Calculations on Al1 Co3 Pt2 [P2/m, no. 10] with r²SCAN (remark: doubtful: the cell isn't fully relaxed) yield a volume of 13 Å³/atom.

Calculations on ordered Mg0.75Hg0.25O [Imm2, no. 44] with PET-MAD-S 1.6+D3(BJ) (machine-learned potential) yield a volume of 12 Å³/atom.

With AM05, we obtain for Mg1 Na1 P1 [P-6m2, no. 187] a volume of 24 Å³/atom.

Calculations on Hf2 Si1 [I4/mcm, no. 140] with HSE06 yield a volume of 19 Å³/atom.